{"formula": "Ag₃In₂BiO₆", "sg": "C2/m", "xc": "PBE+D3", "calculated energy gap [eV]": 1.7}
{"formula": "Nb₂W₂Te₃Se₅", "case": "2D sheet", "xc": "PBEsol", "enthalpy of formation [eV/atom]": -0.5}
{"formula": "SnSi5C6", "sg": "P3m1", "case": "N substituting for C (site 6 of 6), 1 in 24", "xc": "LDA", "calculated energy separation between the highest filled and lowest empty states [eV]": 0.000}
{"formula": "Ti₅Si₃C", "sg": "P6₃/mcm", "xc": "AM05", "N(E) within ~0.4 eV of EF [states/eV per atom]": 0.555}
{"formula": "tetragonal LaOCl", "sg": "P4/nmm", "case": "(100) surface, 4.1 Å film", "xc": "r2SCAN", "surface formation energy [J m-2]": 0.5}
{"formula": "Ga₃Al₂P₄As", "sg": "Cm", "xc": "PBE", "calculated maximum gap around the Fermi energy [eV]": 1.484, "calculated energy separation between the highest filled and lowest empty states [eV]": 1.484}
{"formula": "Ga₂AlPAs₂", "sg": "I4̄m2", "case": "(100)-oriented surface, slab thickness = 4.0 Å", "xc": "PBEsol", "conduction band minimum below the vacuum level [eV]": 3.8}
{"formula": "LuNi₄P₂", "sg": "P4₂/mnm", "case": "(001)-oriented surface, slab thickness = 5.3 Å", "xc": "PBEsol", "work function Φ [eV]": 4.3}
{"formula": "LiSr₃AsO₆", "sg": "R3̄c", "xc": "PBEsol", "Debye temperature derived from elastic moduli [K]": 480.9}
{"formula": "NbMo₂", "sg": "Fmmm", "case": "(010)-oriented surface, slab thickness = 11.3 Å", "xc": "PBEsol", "N(E) within ~0.2 eV of EF [states/eV per atom]": 0.731}
{"formula": "indium(II) telluride", "sg": "P6₃/mmc", "xc": "PBE+D3(BJ)", "cell length a [Å]": 4.313, "unit-cell edge length c [Å]": 17.58}
{"formula": "ordered Ga₀.₇₅Al₀.₂₅As", "sg": "Cm", "case": "(010)-oriented surface, slab thickness = 9.9 Å", "xc": "PBE0@PBE", "calculated lowest direct bandgap [eV]": 2.884, "experiment": "Ga0.75Al0.25As (alloy, F-43m): band gap = 1.81 eV (film, 300 K, direct, reflectivity)"}
{"formula": "TaCo₂Al", "sg": "P4/mmm", "xc": "PET-OMat-S (machine-learned potential)", "mean atomic volume [Å3/atom]": 13}
{"formula": "PtCu₃", "sg": "C2/m", "case": "(010)-oriented surface, slab thickness = 8.1 Å", "xc": "r2SCAN+rVV10", "remark": "doubtful: it includes the strain energy of another functional's geometry", "surface formation energy [J m-2]": 2.2}
{"formula": "GeSi3O8", "sg": "Cmmm", "case": "B substituting for Si (site 2 of 2), 1 in 6", "xc": "revPBE+D3(BJ)", "remark": "doubtful: it includes the strain energy of another functional's geometry", "substitution energy [eV]": 6.0}
{"formula": "ordered PtS₀.₅Se₁.₅", "sg": "P3m1", "xc": "LDA", "N(E) within ~0.4 eV of EF [states/eV per atom]": 0.252}
{"formula": "aluminium diboride", "case": "slab model of the (101̄1) surface, about 12 Å thick, with magnesium in place of the outermost aluminum", "xc": "PBEsol", "N(E) within ~0.2 eV of EF [states/eV per atom]": 0.309}
{"formula": "Mg3CdH2F6", "sg": "C2/m", "xc": "SevenNet-0 (machine-learned potential)", "mean atomic volume [Å3/atom]": 13}
{"formula": "ordered Hf₀.₅Ti₀.₅Si", "sg": "Pmn2₁", "case": "(010)-oriented surface, slab thickness = 6.6 Å", "xc": "PET-OMAD-S (machine-learned potential)", "surface formation energy [J m-2]": 2.6}
{"formula": "SnGeSeTe", "sg": "R3m", "case": "(112̄0)-oriented surface, slab thickness = 8.3 Å", "xc": "PBEsol", "conduction band minimum below the vacuum level [eV]": 4.1}
{"formula": "MnReGe₂", "sg": "P2₁", "case": "(001)-oriented surface, slab thickness = 14.4 Å", "xc": "r2SCAN", "N(E) within ~0.2 eV of EF [states/eV per atom]": 0.525, "spin polarization ratio near the Fermi energy [%]": 1.16, "maximum local spin moment [μ_B]": 3.203}
{"formula": "D022 NbNi₃", "case": "(100)-oriented surface, slab thickness = 3.6 Å", "xc": "PBEsol", "surface formation energy [J m-2]": 2.9}
{"formula": "ScNb2VB4", "sg": "Amm2", "xc": "PBEsol", "N(E) within ~0.2 eV of EF [states/eV per atom]": 0.470}
{"formula": "Ag₂InGaSe₄", "sg": "I4̄", "case": "(100)-oriented surface, slab thickness = 6.0 Å", "xc": "PBEsol", "VBM depth below vacuum [eV]": 5.5}